We ran DFT-PBEsol on Hf solute substituting for Pt at the edge dislocation with Burgers vector 1/2⟨110⟩ in Pt [No. 225] (b = 1/2⟨110⟩, ξ ∥ ⟨112⟩, (111) glide plane, defect repeated periodically every 9.6 Å along the line) and found that its nearest-neighbor distance of Hf in the bulk is 2.76 angstrom and its net charge on the hafnium atom from Löwdin population analysis, in the bulk is 0.01 e.